HSE06@PBE run on zinc-blende GaAs (F-43m), at 0.5 GPa finished: calculated minimum direct band gap = 1.323 eV; vs measured: GaAs (F-43m) at ambient pressure: band gap = 1.5 eV (300 K)
WC run on KYS2 (R-3m), on the lattice of KBiS2 finished: calculated minimum direct band gap = 2.980 eV
revPBE+D3(BJ) run on GaAlN2 (R3m) finished: calculated minimum direct band gap = 2.826 eV
PBE+D3(BJ) run on antifluorite lithium sulfide, under an applied pressure of 6 GPa finished: calculated minimum direct band gap = 4.980 eV
HSE run on antifluorite Mg2Ge (Fm-3m) finished: calculated minimum direct band gap = 1.772 eV; vs measured: smallest direct gap = 1.64 eV
GW (G0W0@PBE) run on alpha-LiAlO2 (R-3m), +3.38% shear strain between [0001] and [1-100] finished: calculated minimum direct band gap = 9.260 eV
GW (G0W0@PBE) run on cubic cadmium telluride, uniaxial ε_[111] = -3%, ε⊥ = 0 finished: calculated minimum direct band gap = 1.389 eV; vs measured: unstrained CdTe (sphalerite, F-43m): band gap = 1.5 eV (at Γ)
TASK run on rock-salt sodium chloride (Fm-3m) finished: calculated minimum direct band gap = 8.795 eV; vs measured: band gap = 8.7 eV (single crystal, direct)
HSE03 run on GeSi2 (I-4m2) finished: calculated minimum direct band gap = 1.021 eV
GW (G0W0@PBE) run on 2H-silicon carbide, +3% (0001) biaxial strain finished: calculated minimum direct band gap = 4.552 eV; vs measured: unstrained SiC (3C, F-43m): smallest direct gap = 6.0 eV (298 K)
HSE run on In2BPAs2 (I-4m2) finished: calculated minimum direct band gap = 0.692 eV
PBE0@PBE run on CdCSe3 (R-3c) finished: calculated minimum direct band gap = 2.093 eV
GW (G0W0@PBEsol) run on cubic boron arsenide, +1.2% (111) biaxial strain finished: calculated minimum direct band gap = 3.922 eV; vs measured: unstrained BAs (F-43m): smallest direct gap = 4.12 eV (298 K, ellipsometry)
revTPSS run on ScGaN2 (R-3m), +2% (0001) biaxial strain finished: calculated minimum direct band gap = 2.615 eV
GGA-PBEsol run on potassium lanthanum sulfide (KLaS2) (R-3m) finished: calculated minimum direct band gap = 2.760 eV
HSE run on Ba2CuO2Cl (R-3m) finished: calculated minimum direct band gap = 3.929 eV
GW (G0W0@PBE) run on B1 cesium chloride finished: calculated minimum direct band gap = 7.652 eV; vs measured: CsCl (CsCl type, Pm-3m): band gap = 8.3 eV (mostly low-temperature values)
GW (G0W0@PBE) run on B2 rubidium bromide finished: calculated minimum direct band gap = 6.617 eV; vs measured: RbBr (rocksalt, Fm-3m): band gap = 7.4 eV
GW (G0W0@PBEsol) run on beryllium telluride (BeTe) (F-43m), -1% [111] uniaxial strain finished: calculated minimum direct band gap = 4.474 eV; vs measured: unstrained BeTe (zinc blende, F-43m): smallest direct gap = 4.1 eV (300 K, optical reflection)
GGA-PBEsol run on CsAu3Te2 (P-3m1), lattice fixed to that of CsAu3Se2 finished: calculated minimum direct band gap = 1.333 eV
GW (G0W0@PBE) run on zinc-blende BeSe (F-43m) finished: calculated minimum direct band gap = 5.724 eV; vs measured: smallest direct gap = 5.5 eV (zincblende, direct gap at zone centre)
HSE run on SnGeSe4 (I-4) finished: calculated minimum direct band gap = 2.041 eV
GGA-PBEsol run on Rb3TaO8 (I-42m) finished: calculated minimum direct band gap = 3.343 eV
HSE run on rock-salt lead telluride (Fm-3m), under an applied pressure of 3 GPa finished: calculated minimum direct band gap = 0.930 eV; vs measured: PbTe (rocksalt, Fm-3m) at ambient pressure: smallest direct gap = 0.32 eV (300 K, direct)